r²SCAN run on W2Re2CN (P-6m2) finished: bulk modulus = 399 GPa
r²SCAN run on GdRuBe2B2 (Pbam) finished: bulk modulus = 166 GPa